Computed values

r²SCAN+rVV10 run on orthorhombic (Pca2_1) Hf₀.₅Zr₀.₅O₂(111) ferroelectric capacitor with Ru(0001) electrodes at zero bias, 6 cation planes thick, ordered alloy, hcp Ru strained to fit the film, abrupt single-domain model, polarization counted from cubic fluorite, with Nb in place of all the outermost cations and 1/2 O added for each outermost cation at its top interface, polarized away from the top interface (remark: not checked against measurements) finished: change in electron barrier height at the top interface relative to the stoichiometric interface = -0.44 eV